Calculated properties

crystal	space group	system	functional	remark	work function [eV]
InSb2Se	R3m	sheet, 3 layers	DFT-LDA	doubtful	5.45
CaCoSb₂	-	film, in (101) orientation,, ≈8-Å-thick layer with the outermost Sb substituted by P, indices in the ordered crystal's lattice basis	TASK	-	3.93
rhombohedral Ta₂Co₃Au₂	R-3m	(0001) surface, t_film = 13.3 Å	r²SCAN	doubtful	4.81
orthorhombic W₂Mo	Cmcm	(010) surface, t_film = 13.3 Å	DFT-LDA	-	5.16
orthorhombic BaInAs	Pnma	(100) surface, t_film = 7.8 Å	DFT-LDA	-	3.57
tetragonal Zr₂NbPd	P4/mmm	(110) surface, t_film = 7.1 Å	HISS	-	4.10
CoGe	Pnma	(001) surface, 12.1 Å film	r²SCAN+rVV10	-	4.70
W₄MoS₆Te₄	-	Br_{S} center (site 2 of 6) in a sheet, 1 of 18 replaced	r²SCAN	doubtful: the run may have ended in a false, metastable or unconverged electronic or spin state	3.63
Mg₃Y₃Zn₂Al	-	film, in (10-10) orientation,, ~13 Å thick, indexed on the ordered crystal's axes	r²SCAN	doubtful: the cells may differ in a second way, such as a distortion that only some of them made, so their differences needn't come from the stated change	3.18
CdI₂	-	neutral V_{I} center in a sheet, 36-site supercell	r²SCAN	-	3.68
trigonal La₂Pt₃NiIn₂	P3m1	(11-20) surface, t_film = 9.1 Å	optB88-vdW	-	3.41
tetragonal Pt₅Zn	P4/mmm	(101) surface, t_film = 10.7 Å	optB88-vdW	-	5.36